First-principles data

Calculations on gaseous Mo(CO)5(thf) (name: pentacarbonyl(tetrahydrofuran)molybdenum) with ωB97X-D3(BJ) yield a Hirshfeld atomic charge of Mo of 0.20 e, a lowest net charge of one carbonyl ligand from Hirshfeld population analysis of -0.15 e, a maximum Hirshfeld ligand charge q_max(CO) of -0.06 e and a Hirshfeld charge on the oxolane ligand of 0.21 e.